{"compound": "Ni10HgAu", "space_group": "C2/m", "system": "+4.5% shear strain between [010] and [100]", "method": "DFT-PBEsol", "magnetic moment per atom [Bohr magnetons per atom]": 0.41}
{"compound": "MnCoGe", "space_group": "I4mm", "experiment": "MnCoGe (TiNiSi type, Pnma): saturation moment per atom = 1.38 μB (approximate)", "method": "DFT-r2SCAN", "remark": "doubtful: it relaxed to a cell whose proportions differ from the given one's by over 8%", "magnetic moment per atom [Bohr magnetons per atom]": 1.79}
{"compound": "tetragonal Zr₄N₂O₅", "space_group": "I4cm", "method": "DFT-PBEsol", "cell volume per atom [Å³/atom]": 11.8}
{"compound": "monoclinic Ga₄NAs₃", "space_group": "Cm", "system": "at 10 GPa", "method": "SevenNet-0 (machine-learned potential)", "cell volume per atom [Å³/atom]": 17.8}
{"compound": "rhombohedral NaMg₂Zn₂Bi₃", "space_group": "R3̄m", "method": "DFT-PBEsol", "density of states within about 0.2 eV of the Fermi energy [states/eV per atom]": 0.056}
{"compound": "rhombohedral KInSe₂", "space_group": "R3̄m", "method": "mBEEF", "formation enthalpy [eV per atom]": -0.93}
{"compound": "Cd4ZnSTe4", "space_group": "R3m", "method": "DFT-HSE06", "calculated minimum vertical band gap [eV]": 1.171, "hole conductivity effective mass (directional harmonic mean) [m_e]": 0.274}
{"compound": "hexagonal Nb₃SnS₆", "space_group": "P6₃22", "method": "DFT-r2SCAN", "density of states within about 0.4 eV of the Fermi energy [states/eV per atom]": 0.327}
{"compound": "CsCl-type CaHg", "space_group": "Pm3̄m", "method": "v2-sregTM", "density of states within about 0.2 eV of the Fermi energy [states/eV per atom]": 0.572, "average Fermi velocity [10⁵ m/s]": 7.879}
{"compound": "tetragonal Rb₂TiBr₅", "space_group": "P4/mmm", "method": "DFT-PBEsol", "cell volume per atom [Å³/atom]": 34.8}
{"compound": "FeNi5", "space_group": "Cmmm", "system": "+4.5% uniaxial strain along [001]", "method": "PET-OMat-S (machine-learned potential)", "cell volume per atom [Å³/atom]": 11.1}
{"compound": "Ni2Al3", "space_group": "I4/mmm", "method": "WC", "cell volume per atom [Å³/atom]": 12.5}
{"compound": "C14H14N4O4", "space_group": "P-1", "system": "+3% biaxial strain in the (001) plane", "method": "r2SCAN+rVV10", "remark": "doubtful", "electron effective mass m* [m_e]": 2.92}
{"compound": "double perovskite La₂FeCoO₆", "space_group": "R3̄", "system": "-0.75% uniaxial strain along [0001]", "method": "SCAN", "magnetic moment per atom [Bohr magnetons per atom]": 0.50}
{"compound": "orthorhombic Mg₆Pd₂AlGa", "space_group": "Pmm2", "system": "-0.5% uniaxial strain along [010]", "method": "vdW-DF-cx", "density of states within about 0.2 eV of the Fermi energy [states/eV per atom]": 0.370}
{"compound": "tetragonal CaIr₂Al₇", "space_group": "I4/mmm", "method": "r2SCAN+rVV10+SOC", "formation enthalpy [eV per atom]": -0.55}